Calculated properties

- Hf1 Ir7 Re1 Sc1 (Amm2, orthorhombic): r2SCAN meta-GGA B_0 287 GPa
- Au2 Bi1 (Fd-3m, cubic): r2SCAN meta-GGA B_0 111 GPa
- B2 Fe3 Ta1 (P6/mmm, hexagonal): r2SCAN meta-GGA B_0 227 GPa
- Cr1 Os1 (Pm-3m, cubic): r2SCAN meta-GGA B_0 265 GPa
- B2 Co1 Cr3 (Fmm2, orthorhombic): r2SCAN meta-GGA B_0 221 GPa
- KZnAs (P-6m2): r2SCAN+rVV10 B_0 38 GPa
- As1 Mn1 N1 Th1 (P4/nmm, tetragonal): r2SCAN meta-GGA B_0 81 GPa
- As5 Li3 Zr4 (P-3m1, trigonal): r2SCAN meta-GGA B_0 97 GPa
- Ce1 Lu1 O6 Pa1 (P-3m1, trigonal): r2SCAN+U B_0 179 GPa
- Ca1 Eu2 Pb1 Se4 (Pmmm, orthorhombic): r2SCAN meta-GGA B_0 48 GPa
- Ni2 O6 Pt1 (P-31m, trigonal): r2SCAN+rVV10 B_0 87 GPa
- OsBe5 (F-43m): r2SCAN meta-GGA B_0 183 GPa